First-principles data

GeSnO3 (R-3)
functional: PBEsol
elastic modulus C33: 15.25 GPa
elastic modulus C44: 1.92 GPa
polycrystalline Poisson's ratio ν (Hill average): 0.293

Pd5SnSe2 (I4/mmm)
functional: rVV10
elastic modulus C33: 63.52 GPa
elastic modulus C44: 29.20 GPa
polycrystalline Poisson's ratio ν (Hill average): 0.283

BaPtIn5 (P4/mmm)
functional: PBEsol
elastic modulus C33: 90.16 GPa
elastic modulus C44: 29.28 GPa
polycrystalline Poisson's ratio ν (Hill average): 0.262
isotropic aggregate VP: 3.431 km s⁻¹
polycrystalline transverse sound velocity: 1.947 km s⁻¹
Debye characteristic temperature from elastic data: 219.1 K

GaSiCN (P3m1)
functional: PBEsol
elastic modulus C33: 484.8 GPa
elastic modulus C44: 114.0 GPa
polycrystalline Poisson's ratio ν (Hill average): 0.217
estimated Vickers hardness (empirical correlation): 21.60 GPa
isotropic aggregate VP: 9.109 km s⁻¹
polycrystalline transverse sound velocity: 5.473 km s⁻¹

CaMg2P2O8 (P-3)
functional: WC
elastic modulus C33: 129.1 GPa
elastic modulus C44: 28.35 GPa
polycrystalline Poisson's ratio ν (Hill average): 0.349
isotropic aggregate VP: 7.027 km s⁻¹
polycrystalline transverse sound velocity: 3.381 km s⁻¹
Debye characteristic temperature from elastic data: 475.8 K

Ta2V2CN (P-3m1)
functional: HSE06
elastic modulus C33: 505.2 GPa
elastic modulus C44: 100.4 GPa
polycrystalline Poisson's ratio ν (Hill average): 0.278
isotropic aggregate VP: 6.295 km s⁻¹
polycrystalline transverse sound velocity: 3.489 km s⁻¹
Debye characteristic temperature from elastic data: 504.5 K

YAu3Ge (P4mm)
functional: PBEsol
elastic modulus C33: 193.2 GPa
elastic modulus C44: 29.66 GPa
isotropically averaged Drude plasma energy: 4.909 eV
in-plane Drude plasma frequency: 4.889 eV
Drude plasma frequency for light polarized along c: 4.948 eV
direction-averaged ρλ: 13.68 10⁻¹⁶ Ω m²

Nb3Mo3CuAl (R3)
functional: PBEsol
elastic modulus C33: 295.9 GPa
elastic modulus C44: 105.0 GPa
polycrystalline Poisson's ratio ν (Hill average): 0.323
isotropic aggregate VP: 6.039 km s⁻¹
polycrystalline transverse sound velocity: 3.090 km s⁻¹
Debye characteristic temperature from elastic data: 412.7 K

ordered Cd0.5Zn0.5SiSb2 (I-4)
functional: PBEsol
elastic modulus C33: 76.34 GPa
elastic modulus C44: 36.48 GPa
max. Γ phonon freq. (computed cell): 336.1 cm^-1
polycrystalline Poisson's ratio ν (Hill average): 0.280
isotropic aggregate VP: 4.146 km s⁻¹
polycrystalline transverse sound velocity: 2.292 km s⁻¹

Y2ScGa6 (P6/mmm)
functional: HSE06
elastic modulus C33: 117.9 GPa
elastic modulus C44: 55.32 GPa
polycrystalline Poisson's ratio ν (Hill average): 0.195
isotropic aggregate VP: 5.282 km s⁻¹
polycrystalline transverse sound velocity: 3.251 km s⁻¹
Debye characteristic temperature from elastic data: 391.8 K

Zr3PtSe8 (P-3m1)
functional: rVV10
elastic modulus C33: 41.89 GPa
elastic modulus C44: 13.14 GPa
polycrystalline Poisson's ratio ν (Hill average): 0.241

LuB2C2 (I4/mcm)
functional: PBEsol
elastic modulus C33: 232.6 GPa
elastic modulus C44: 78.81 GPa
polycrystalline Poisson's ratio ν (Hill average): 0.241
isotropic aggregate VP: 6.742 km s⁻¹
polycrystalline transverse sound velocity: 3.936 km s⁻¹
Debye characteristic temperature from elastic data: 613.5 K

NiCu3Al2 (P-3m1)
functional: PBEsol
elastic modulus C33: 282.8 GPa
elastic modulus C44: 53.39 GPa
polycrystalline Poisson's ratio ν (Hill average): 0.327
isotropic aggregate VP: 5.642 km s⁻¹
polycrystalline transverse sound velocity: 2.863 km s⁻¹
Debye characteristic temperature from elastic data: 413.2 K

Pb3CGe2 (I-4m2)
functional: LDA
elastic modulus C33: 86.64 GPa
elastic modulus C44: 36.93 GPa
polycrystalline Poisson's ratio ν (Hill average): 0.291
isotropic aggregate VP: 3.362 km s⁻¹
polycrystalline transverse sound velocity: 1.825 km s⁻¹
Debye characteristic temperature from elastic data: 207.7 K

HfAu4Al3 (P4/mmm)
functional: PBEsol
elastic modulus C33: 183.3 GPa
elastic modulus C44: 34.12 GPa
polycrystalline Poisson's ratio ν (Hill average): 0.403
isotropic aggregate VP: 3.773 km s⁻¹
polycrystalline transverse sound velocity: 1.520 km s⁻¹
Debye characteristic temperature from elastic data: 200.5 K

TaW2VP4 (P-6m2)
functional: PBEsol
elastic modulus C33: 464.2 GPa
elastic modulus C44: 209.2 GPa
polycrystalline Poisson's ratio ν (Hill average): 0.238
isotropic aggregate VP: 6.311 km s⁻¹
polycrystalline transverse sound velocity: 3.699 km s⁻¹
Debye characteristic temperature from elastic data: 504.1 K